Calculated properties

A suspended (001)-oriented film, 0.78 nm in thickness, of MoSi₂ (molybdenum silicide) (I4/mmm, #139) (6 atomic layers thick, terminated on each side by Si 1.29 Å above the next Mo plane before relaxation, ordered top-side Cl adsorption at 9.7×10¹⁴ atoms/cm², [010] transport at 300 K) was studied in DFT (r2SCAN) (remark: not checked against measurements; the adsorbed atoms are so close that they probably repel and overlap; for the clean film: very sensitive to the Fermi level), where its ballistic conductance ratio G/G_clean (same crystallographic direction) equals 1.56.
Cu2Sb (P4/nmm) was studied in DFT-PBEsol (remark: not checked against measurements), where its specific Sharvin conductance, (001) plane equals 0.613 ×10¹⁵ S/m², its specific Sharvin conductance, (100) plane equals 0.714 ×10¹⁵ S/m², its specific Sharvin conductance, (110) plane equals 0.695 ×10¹⁵ S/m², its specific Sharvin conductance, (101) plane equals 0.677 ×10¹⁵ S/m², its specific Sharvin conductance, (111) plane equals 0.680 ×10¹⁵ S/m² and its orientation-averaged ballistic conductance per unit area equals 0.675 ×10¹⁵ S/m².
t-phase ZrO₂ (P42/nmc) with 9.38% Co (cation-site basis) and 4.69% compensating O vacancies (O-site basis) (cell and ions relaxed to zero stress, single Zr₂₉Co₃O₆₁ SQS cell) was studied in r2SCAN+rVV10 (remark: this method missed its lab check), where its direction-averaged clamped-strain static permittivity equals 32.8, its smallest principal value of εr^S (static) equals 21.4, its second-largest principal static permittivity at constant strain equals 35.1 and its maximum principal static dielectric constant, strain-clamped equals 41.9.
Within B2GP-PLYP-D3(BJ)//ωB97X-D3(BJ), the gas-phase dissociative electron attachment e⁻ + RuMe3 → RuMe2⁻ + CH3 (remark: not checked against measurements; a ground state's spin is unsure) is found to have a thermochemical threshold Eth(0 K) of 1.50 eV.